r²SCAN+rVV10 predicts that monoclinic cesium tetraiodocadmate [P2_1/m] has a magnetic moment per atom of 0.00 μ_B/atom.
r²SCAN+rVV10 predicts that cubic Eu4Bi3 [I-43d] has a formation energy per atom of -1.14 eV/atom.
r2SCAN gives MnTa3N4 [P2/c] a calculated bandgap of 0.00 eV.
r²SCAN+rVV10 gives monoclinic Bi2HgSe4 [C2/m] a bulk modulus B_0 of 33 GPa.